Fe$_{2}$MnGa intermetallic (#123) | r2SCAN meta-GGA | mean Bader basin volume (Fe) 12.4 Å³ | mean Bader basin volume (Mn) 11.7 Å³ | mean Bader basin volume (Ga) 13.9 Å³
Gd$_{2}$Pd$_{2}$Pb intermetallic (#127) | r2SCAN meta-GGA | mean Bader basin volume (Gd) 17.9 Å³ | mean Bader basin volume (Pd) 24.0 Å³ | mean Bader basin volume (Pb) 30.7 Å³
LaNiAl (P21/c) | r2SCAN meta-GGA | mean Bader basin volume (La) 23.7 Å³ | mean Bader basin volume (Ni) 24.4 Å³ | mean Bader basin volume (Al) 15.6 Å³
VSbSe (#12) | r2SCAN+rVV10 | mean Bader basin volume (V) 11.0 Å³ | mean Bader basin volume (Sb) 31.5 Å³ | mean Bader basin volume (Se) 28.0 Å³
C$_{6}$H$_{5}$N$_{2}$O$_{6}$Rb (#14) | r2SCAN+rVV10 | mean Bader basin volume (Rb) 24.7 Å³ | mean Bader basin volume (C) 9.3 Å³ | mean Bader basin volume (O) 16.0 Å³ | mean Bader basin volume (N) 7.0 Å³ | mean Bader basin volume (H) 4.2 Å³
rubidium zirconium selenide (RbZr$_{2}$Se$_{6}$) (#71) | r2SCAN+rVV10 | mean Bader basin volume (Rb) 27.6 Å³ | mean Bader basin volume (Zr) 13.2 Å³ | mean Bader basin volume (Se) 28.4 Å³
barium calcium palladium germanide (Ba$_{2}$CaPd$_{4}$Ge$_{3}$) (#115) | r2SCAN meta-GGA | mean Bader basin volume (Ba) 25.4 Å³ | mean Bader basin volume (Ca) 13.6 Å³ | mean Bader basin volume (Pd) 23.3 Å³ | mean Bader basin volume (Ge) 21.5 Å³
BiTiAsO5 (P-1) | r2SCAN+rVV10 | mean Bader basin volume (Bi) 20.8 Å³ | mean Bader basin volume (Ti) 7.1 Å³ | mean Bader basin volume (As) 15.7 Å³ | mean Bader basin volume (O) 13.6 Å³
AsI3F6 (P-1) | r2SCAN+rVV10 | mean Bader basin volume (As) 5.0 Å³ | mean Bader basin volume (I) 40.0 Å³ | mean Bader basin volume (F) 15.2 Å³
NiRhAl$_{2}$ intermetallic (#51) | r2SCAN meta-GGA | mean Bader basin volume (Ni) 17.3 Å³ | mean Bader basin volume (Rh) 21.8 Å³ | mean Bader basin volume (Al) 5.5 Å³
Th3P4-type Ce$_{3}$S$_{4}$ | r2SCAN meta-GGA | mean Bader basin volume (Ce) 20.1 Å³ | mean Bader basin volume (S) 25.8 Å³
strontium zinc hafnium selenide (Sr$_{2}$ZnHfSe$_{5}$) (#36) | r2SCAN+rVV10 | mean Bader basin volume (Sr) 19.0 Å³ | mean Bader basin volume (Zn) 14.1 Å³ | mean Bader basin volume (Hf) 13.5 Å³ | mean Bader basin volume (Se) 32.5 Å³